{"compound": "cubic Pb5Sn3", "space_group": "P-43m, #215", "method": "PET-OMat-S (machine-learned potential)", "V/N [Å3/atom]": 41.0}
{"compound": "tetragonal CdPtW", "space_group": "P4/nmm, #129", "method": "r2SCAN", "unit-cell edge length a [Å]": 2.800, "lattice parameter c [Å]": 12.92, "crystal density [g/cc]": 16.11, "average nearest-neighbor distance ⟨dNN⟩ [Å]": 2.752, "shortest center-to-vertex distance in the Cd coordination polyhedron [Å]": 2.800, "longest Cd bond length in the first coordination shell [Å]": 3.270}
{"compound": "orthorhombic Cu3Li", "space_group": "Pmm2, #25", "method": "HSE06", "remark": "doubtful", "average electron speed at the Fermi level [10⁵ m/s]": 10.09}
{"compound": "tetragonal MgSn2Y", "space_group": "P4/mmm, #123", "system": "sheared by +1.5% between the [001] and [110] axes", "method": "r2SCAN", "average nearest-neighbor distance ⟨dNN⟩ [Å]": 3.209, "shortest center-to-vertex distance in the Sn coordination polyhedron [Å]": 3.209, "longest Sn bond length in the first coordination shell [Å]": 3.362}
{"compound": "SrCa2TeO6", "space_group": "R-3", "method": "GW (G₀W₀@HSE06)", "theoretical Eg^dir [eV]": 6.881}
{"compound": "tetragonal C4NbTi2W", "space_group": "P4mm, #99", "method": "r2SCAN+SOC", "V/N [Å3/atom]": 10.5}
{"compound": "tetragonal As3Be4Rb", "space_group": "P4/mmm, #123", "method": "PET-MAD-S 1.6 (machine-learned potential)", "C44 [GPa]": 30.99, "Poisson's ratio (Hill)": 0.197, "polycrystalline longitudinal sound velocity [km s⁻¹]": 5.036, "S-wave velocity of the polycrystalline material [km s⁻¹]": 3.095, "Debye temperature from elastic wave velocities [K]": 389.0}
{"compound": "tetragonal Rh5Zn", "space_group": "P4/mmm, #123", "system": "(001) biaxial strain, ε = +0.8%", "method": "HSE06", "lowest zone-centre optic mode frequency (negative when imaginary) [cm-1]": 90.04}
{"compound": "rhombohedral GaNTi2", "space_group": "R3m, #160", "method": "PBEsol", "heat of formation [eV per atom]": -1.32}
{"compound": "orthorhombic Al2GaP3", "space_group": "C2221, #20", "method": "r2SCAN", "S-wave velocity of the polycrystalline material [km s⁻¹]": 4.285, "Debye temperature from elastic wave velocities [K]": 518.3}
{"compound": "dreyerite (BiO4V)", "system": "uniaxial strain ε = +1.5% along [001]", "method": "PET-OMAD-S (machine-learned potential)", "ΔE vs. the undeformed cell [meV per atom]": 1.998, "uniaxial stress (tension positive) [GPa]": 2.957}
{"compound": "tetragonal CaOsPtSi2", "space_group": "I-4m2, #119", "method": "PBEsol", "remark": "without LO-TO splitting", "highest optical phonon frequency at Γ [cm-1]": 454}
{"compound": "monoclinic Pb6S5", "space_group": "C2/m, #12", "method": "r2SCAN", "D(E) averaged from about 0.4 eV below to about 0.4 eV above EF [states/eV per atom]": 0.150}
{"compound": "Pb3Zn2Se2Te3", "space_group": "R3m", "method": "PBEsol", "theoretical Eg^dir [eV]": 0.440}
{"compound": "trigonal Ce2O2S", "space_group": "P-3m1, #164", "method": "mTASK", "D(E) averaged from about 0.2 eV below to about 0.2 eV above EF [states/eV per atom]": 0.409, "spin polarisation in the vicinity of the Fermi level [%]": 100, "maximum atom-resolved spin moment [μB]": 0.949}
{"compound": "rhombohedral C6SiSn3", "space_group": "R3m, #160", "method": "r2SCAN", "V/N [Å3/atom]": 13.1}
{"compound": "cubic HfMg6O8", "space_group": "Fm-3m, #225", "method": "PBEsol", "static εr": 12.3}
{"compound": "rhombohedral Ag2SbSn", "space_group": "R3m, #160", "method": "MACE-MPA-0 (machine-learned potential)", "lowest zone-centre optic mode frequency (negative when imaginary) [cm-1]": 73.20}
{"compound": "tetragonal Ir2Mg3Rh", "space_group": "P4/mmm, #123", "method": "TPSS", "remark": "doubtful: it includes the strain energy of another functional's geometry", "heat of formation [eV per atom]": -0.27}
{"compound": "tetragonal Cr2La2O3Te2", "space_group": "I4/mmm, #139", "method": "r2SCAN", "remark": "not the ground state; without LO-TO splitting", "highest optical phonon frequency at Γ [cm-1]": 424}
{"compound": "triclinic Ge4TaV", "space_group": "P-1, #2", "method": "PBEsol+DMFT", "theoretical electronic band gap [eV]": 0.00}
{"compound": "cubic O8SnSr6", "space_group": "Fm-3m, #225", "method": "rev-vdW-DF2", "remark": "doubtful: it includes the strain energy of another functional's geometry", "heat of formation [eV per atom]": -2.78}
{"compound": "Ag2PAsO6", "space_group": "P-1", "method": "PBEsol", "electron effective mass m* [mₑ]": 0.40}
{"compound": "chalcopyrite GeMgP2", "system": "(100) biaxial strain, ε = +2%", "method": "SevenNet-0 (machine-learned potential)", "lowest zone-centre optic mode frequency (negative when imaginary) [cm-1]": 102.3}